Within r2SCAN meta-GGA, SrCaTiO4 (I4mm, #107) is found to have a CBM effective mass of 0.67 mₑ.
Within anisotropic Eliashberg theory in PBEsol, Mg2HfTl (P4/mmm, #123) is found to have a superconducting critical temperature Tc (anisotropic Migdal–Eliashberg) of 0.0 K.
Within HSE06 hybrid DFT, Na2PoTe (Cmcm, #63) is found to have a calculated Eg of 1.66 eV.
YAs2P3 (P2_1/m, #11) was studied in r2SCAN meta-GGA, where its E_f equals -0.60 eV/atom.
Within HSE06 hybrid DFT, KLiTe (P4/nmm, #129) is found to have a magnetization M of 0.00 μB per atom.
RbCdIn6 (P4/mmm, #123) was studied in r2SCAN+rVV10, from the optical spectrum, where its free-carrier plasma energy equals 3.97 eV.
Within r2SCAN meta-GGA, KCu3S2 (C2/m, #12) is found to have an E_f of -0.57 eV/atom.
Pt3CdAl2 (P6/mmm, #191) was studied in r2SCAN meta-GGA, where its E_f equals -0.78 eV/atom.